Computed values

## ScAl7N8 (space group Cm), interstitial C, an ordered alloy, with the pure elements as reservoirs
HSE06 hybrid DFT results
remark: a lower state may be missing; not checked against measurements
formation energy with Fermi level at valence band top (charge 0): 5.41 eV
formation energy with Fermi level at valence band top (charge -1): 8.90 eV
formation energy with Fermi level at valence band top (charge -2): 12.93 eV

## tungstia (space group #14), ruthenium on the tungsten site, with the pure elements as reservoirs
HSE06 hybrid DFT results
remark: a lower state may be missing; a hybrid suits this metal reservoir poorly; not checked against measurements
formation energy with Fermi level at valence band top (charge -3): 12.99 eV
formation energy with Fermi level at valence band top (charge -4): 15.93 eV

## monoclinic ZrO2 (space group P21/c), Gd on Zr's site, in the growth that favours it most, with chemical potentials relative to the elements of -7.91 eV for Gd and -9.04 eV for Zr
r2SCAN with HSE06 band edges results
remark: the guest's 4f shell is frozen; not checked against measurements
formation energy with Fermi level at valence band top (charge -1): 2.79 eV
formation energy with Fermi level in mid gap: 0.19 eV

## zinc blende gallium monophosphide, arsenic on the gallium site, in the growth that favours it most, with chemical potentials relative to the elements of 0 eV for As and -1.05 eV for Ga
r2SCAN with HSE06 band edges results
remark: the defect may not keep this charge in a larger cell; not checked against measurements
formation energy with Fermi level at valence band top (charge -3): 9.00 eV

## zinc blende indium monoarsenide (space group #216), interstitial tungsten, in the growth that favours it most, with chemical potentials relative to the elements of 0 eV for W
r2SCAN+rVV10 with HSE06 band edges results
remark: a lower state may be missing; the defect may not keep this charge in a larger cell; an unsure finite-size correction; not checked against measurements
formation energy with Fermi level at valence band top (charge +5): 4.64 eV
formation energy with Fermi level at valence band top (charge +4): 4.22 eV

## alpha-quartz SiO2 (space group P3221), B on O's site, in the growth that favours it most, with chemical potentials relative to the elements of -0.12 eV for B and -4.53 eV for O
r2SCAN with HSE06 band edges results
remark: an unsure finite-size correction; not checked against measurements
formation energy with Fermi level at valence band top (charge +3): -4.28 eV
formation energy with Fermi level at valence band top (charge +2): -1.12 eV
formation energy with Fermi level at valence band top (charge -3): 23.87 eV

## InAl7N8 (space group Cm), interstitial As, an ordered alloy, with the pure elements as reservoirs
HSE06 hybrid DFT results
remark: a lower state may be missing; not converged with the cell's size; not checked against measurements
formation energy with Fermi level at valence band top (charge -1): 10.33 eV

## alpha-trisilicon tetranitride, bromine on the nitrogen site, on the 6c site with 3 Si neighbours at a mean 1.73 Å, in the growth that favours it most, with chemical potentials relative to the elements of -1.15 eV for Br and -2.23 eV for N
r2SCAN with HSE06 band edges results
remark: not converged with the cell's size; not checked against measurements
formation energy with Fermi level at valence band top (charge +2): 0.76 eV
formation energy with Fermi level at valence band top (charge +1): 4.31 eV
formation energy with Fermi level at valence band top (charge 0): 6.79 eV
formation energy with Fermi level at valence band top (charge -1): 10.42 eV
formation energy with Fermi level at valence band top (charge -2): 14.41 eV
formation energy with Fermi level in mid gap: 6.79 eV

## LiNbO3-type lithium metatantalate, gallium on the tantalum site, with chemical potentials relative to the elements of 0 eV for Ga and 0 eV for Ta
r2SCAN with HSE06 band edges results
remark: not checked against measurements
formation energy with Fermi level at valence band top (charge -2): 11.25 eV
formation energy with Fermi level in mid gap: 5.82 eV

## trigonal tellurium (space group #152), substitutional fluorine atom, in the growth that favours it most, with chemical potentials relative to the elements of -2.85 eV for F and 0 eV for Te
r2SCAN+rVV10 with HSE06 band edges results
remark: an unsure finite-size correction; not checked against measurements
formation energy with Fermi level at valence band top (charge +1): 1.10 eV
formation energy with Fermi level at valence band top (charge 0): 1.28 eV
formation energy with Fermi level at valence band top (charge -1): 1.54 eV
formation energy with Fermi level in mid gap: 1.24 eV

## 3C-SiC (space group F-43m), Na on C's site, in the growth that favours it most, with chemical potentials relative to the elements of -0.14 eV for Na and -0.59 eV for C
r2SCAN with HSE06 band edges results
remark: not converged with the cell's size; not checked against measurements
formation energy with Fermi level at valence band top (charge +2): 5.20 eV
formation energy with Fermi level at valence band top (charge +1): 6.88 eV
formation energy with Fermi level at valence band top (charge 0): 8.77 eV
formation energy with Fermi level in mid gap: 7.42 eV

## gallium(III) antimonide-I, sulfur on the antimony site, with the pure elements as reservoirs
HSE06 hybrid DFT results
remark: an unsure finite-size correction; not converged with the cell's size; not checked against measurements
formation energy with Fermi level at valence band top (charge 0): 0.47 eV